{"formula": "MoSi2Zr2", "sg": "P4/mbm", "case": "under +5.4% shear between [110] and [001]", "xc": "DFT (PBEsol)", "average DOS within approximately ±0.2 eV of the Fermi level [states/eV per atom]": 0.365, "E(ε) − E(0) [meV atom⁻¹]": 21.44, "shearing stress [GPa]": 7.534}
{"formula": "Pt3Sn", "sg": "Fm-3m", "xc": "DFT-LDA", "average DOS within approximately ±0.2 eV of the Fermi level [states/eV per atom]": 0.444, "Fermi velocity averaged over the Fermi surface [10⁵ m/s]": 7.911}
{"formula": "CdFe6Ga", "sg": "P4/mmm", "case": "fixed Fe6GaIn cell", "xc": "WC", "average DOS within approximately ±0.2 eV of the Fermi level [states/eV per atom]": 0.667, "electron spin polarization in an energy window around E_F [%]": -67.95, "maximum local spin moment [μB]": 2.616}
{"formula": "ordered In0.5Ga1.5NAs", "sg": "Cm", "case": "P = 3 GPa", "xc": "DFT (PBEsol)", "average DOS within approximately ±0.2 eV of the Fermi level [states/eV per atom]": 0.091}